Task: estimate the r2SCAN result for an O atom (bonded to 1 In and 2 Ga; 3.95 Å from the defect) at an O vacancy (charge 0; the missing O was bonded to 1 In and 2 Zn; nearest metals Zn at 1.7 Å, Zn at 1.7 Å, In at 2.5 Å, Ga at 3.6 Å and Zn at 3.6 Å) in amorphous InGaZnO$_{4}$ cooled from the melt at 270 K/ps (remark: such values missed their lab check; a learned potential made the glass).
Answer: quadrupole coupling C_Q of ¹⁷O 3.79 MHz and field-gradient asymmetry η 0.60

Task: estimate the r²SCAN+rVV10 result for the etch step (*Ge)2GeF2 + HF(g) → (*Ge)GeF3 + *GeH (HF breaking the Ge-Ge back bond; once the site has reacted with 1 HF) on Ge(111) surface with each topmost Ge atom bonded to one H atom (1.25 nm² surface cell) (remark: not checked against measurements).
Answer: adsorption energy before reaction (negative if bound) -0.44 eV and reaction energy (from the separated reactants to the product) -0.10 eV

Task: estimate the optB88-vdW//rev-vdW-DF2 result for atomic rhodium on the Rh(111) surface precovered with silicon at 15.9 atoms/nm² (surface cell area 1.01 nm²) (remark: the same calculation in rev-vdW-DF2 missed its lab check on clean surfaces).
Answer: formation energy (against Rh(s)) -0.39 eV and change in adsorption energy from the clean surface (positive if weaker) -1.86 eV

Task: estimate the r2SCAN result for chlorine at the coincidence interface of iridium (111) with silicon-terminated 3C-SiC(111) (substituting for Ir 0.6 Å from the interface plane, one solute atom per 0.77 nm², matched at 4:3 surface cells, rotated by 30°, SiC strained by 1.9% and 1.9%) (remark: not checked against measurements; an idealized interface, with no sites tried inside the SiC).
Answer: segregation energy from a substitutional site in bulk Ir (negative if bound) -2.02 eV

Task: estimate the rev-vdW-DF2 result for the elementary step CCHCHCHC* + * → CCHCCHC* + H* on Ni(111).
Answer: C-H distance in the transition state (breaking bond) 1.69 Å, magnitude of the transition state's imaginary frequency (rigid slab) 826 cm-1, net Bader charge on the adsorbate in the transition state -1.09 e and zero-point correction to the forward barrier -0.18 eV

Q: What does r2SCAN give for Al at the (10-12)[1-210] symmetric tilt grain boundary in hcp Ru (one solute atom per 0.69 nm²) (remark: only its sign was checked against measurements)?
A: The Rice-Wang change in the work of separation per solute atom (negative if embrittling) (solute at its most stable site on either fracture surface) is -0.57 eV and the change in the work of separation per area (solute at its most stable site on either fracture surface) is -0.13 J/m².

Task: estimate the r2SCAN result for an O vacancy complexed with an O vacancy in β-gallia (3-fold Ga-coordinated O site (mean distance 1.91 Å) and 3-fold Ga-coordinated O site (mean distance 1.87 Å), total magnetic moment 1 μB for q = +1 and 0 μB for q = 0, metastable configuration for q = 0) (remark: one charge is never the lowest (negative U); such barriers missed their lab check, and real ones can be far lower).
Answer: classical capture barrier from the configuration-coordinate curves (electron capture at charge +1) 0.04 eV and Marcus capture barrier (electron capture at charge +1) 0.04 eV

Q: What does B2GP-PLYP-D3(BJ)//ωB97X-D3(BJ) give for the gas-phase dissociation SiCl4(NHMe2) → SiCl3(NHMe2) + Cl (remark: not checked against measurements)?
A: The bond dissociation energy at 0 K is 4.15 eV.

Q: What does optB88-vdW//rev-vdW-DF2 give for the decomposition of chemisorbed or physisorbed CH$_{3}$NH to surface-bound CH$_{2}$NH and H on Al/Ni-terminated NiAl(110) (remark: the same calculation in rev-vdW-DF2 missed its lab check)?
A: The activation barrier from the adsorbed reactant is 1.11 eV.

Task: estimate the LAK on r²SCAN geometries result for an O atom (bonded to 2 In and 1 Ga; 1.88 Å from the defect) at interstitial H (charge -1; as a hydroxyl; nearest metals Ga at 2.5 Å, In at 2.6 Å, Ga at 2.8 Å, In at 3.2 Å and In at 3.3 Å) in amorphous indium gallium oxide with an atomic In:Ga ratio of 1:1 (remark: such values missed their lab check; a learned potential made the glass; metals trap two of the electrons, and in HSE06 such forms are almost never as stable as charge +1).
Answer: quadrupole coupling C_Q of ¹⁷O -4.45 MHz

Task: estimate the PBEsol + Boltzmann transport with a constant relaxation time result for intermetallic Rb$_{5}$Cd$_{2}$Tl$_{11}$ in Amm2, No. 38 (r2SCAN-relaxed structure, a < c < b) (remark: the same calculation in r2SCAN missed its lab check on Hall coefficients for a constant mean free path; may not be converged; so anisotropic that a polycrystal's value can lie far from the mean).
Answer: ordinary weak-field Hall coefficient at 295 K (negative if electron-like) (field along a) 1.51 ×10⁻¹⁰ m³/C, ordinary weak-field Hall coefficient at 295 K (negative if electron-like) (field along b) 26.1 ×10⁻¹⁰ m³/C, ordinary weak-field Hall coefficient at 295 K (negative if electron-like) (field along c) 26.6 ×10⁻¹⁰ m³/C and ordinary weak-field Hall coefficient at 295 K (negative if electron-like) (averaged over directions) 18.1 ×10⁻¹⁰ m³/C

Task: estimate the HSE06-D3//r²SCAN+rVV10 result for CH3 adsorbed on Si(100)-(2×1), with one OH and one H on each dimer, and every OH on the same side of the row (coverage 0.85 per nm², intact) (remark: not checked against measurements; a self-trapped state could be lower; the gap nearly closes, so it's sensitive to the cell and method; at best metastable, as a reacted form is lower in r2SCAN+rVV10; a bond of the surface opens).
Answer: adsorption energy (negative if bound) -1.13 eV

Task: estimate the PBEsol + Boltzmann transport with electron-phonon scattering result for L12 TiPd$_{3}$ (remark: the same calculation in r2SCAN missed its lab check).
Answer: phonon-limited resistivity at 295 K 11.5 μΩ cm and electron mean free path at 295 K, as ρλ over the phonon-limited resistivity 28.1 nm

Q: What does HSE06 give for Y_W with an adjacent S vacancy in freestanding single-layer 2H-WS$_{2}$ (remark: the spin is unsure; such sites, shapes and spins missed their lab check)?
A: The net spin moment (charge 0) is 1 μB.

Q: What does PBE0-D3(BJ) on r²SCAN+rVV10 geometries give for one CO2 molecule in a-Si$_{4}$O$_{5}$N$_{2}$ (remark: not checked against measurements; a learned potential made the glass; for the intact gas, which may also react with the glass)?
A: The solution energy at the lowest site (from the free gas, negative if bound, median over 5 cells) is -0.34 eV.

Task: estimate the ωB97M-V//ωB97X-D3(BJ) result for gaseous RuMeF (name: fluoro(methyl)ruthenium) (remark: not checked against measurements; a structure keeps a stray imaginary mode).
Answer: adiabatic electron affinity 1.86 eV and anion vertical detachment energy 1.90 eV